Calculations on the Zr<sub>Hf</sub><sup>×</sup> defect (next to 1 C and 5 N) in HfZrCN [P4mm] (48-atom cell, from the pure elements) with GGA-PBEsol yield a formation energy of -0.1 eV.
With r²SCAN, we obtain for the Va<sub>Cs</sub><sup>×</sup> defect in CsNaHgTe<sub>2</sub> [C2/m] (30-atom cell) an average outward displacement of the defect's nearest neighbors of 0.032 Å and a max. displacement of host atoms of 0.137 Å.
With EV93, we obtain for FeCuSb2O6 [R3] (remark: doubtful: a reported test of magnetic order or of stability may not show what is said of it) a maximum local spin moment of 3.905 Bohr magnetons.
With HSE06+D3, we obtain for a sheet of Sn2PtS6 [C2/m] (2 layers) a theoretical band gap E<sub>g</sub> of 2.4 eV.
Calculations on the Mg<sub>Cu</sub> defect in CuInTe<sub>2</sub> [Pmn2<sub>1</sub>] (1 in 8) with r²SCAN yield a lattice parameter along the a axis of 4.467 Å, a b-axis length of 8.930 Å, a unit cell dimension c of 6.264 Å, a mean dopant-site bond length (CN = 4) of 2.799 Å and a lattice volume change on a per-atom basis of 2.556 %.
With PET-OMat-S (machine-learned potential), we obtain for Ni<sub>6</sub>Zn<sub>2</sub>C [Fm-3m] a minimum optical phonon frequency ω<sub>min</sub> at the Γ point (imaginary modes negative) of 104.1 cm^-1.
Calculations on a 2D form of Ge<sub>2</sub>SbS<sub>3</sub> [P2<sub>1</sub>/m] (2 layers) with rVV10 yield a DOS near E<sub>F</sub> (about ±0.2 eV) of 0.199 states/eV per atom.
With r²SCAN, we obtain for Y<sub>3</sub>NiCu<sub>2</sub>Al<sub>3</sub> [P-62m] a DOS near E<sub>F</sub> (about ±0.4 eV) of 0.690 states/eV per atom.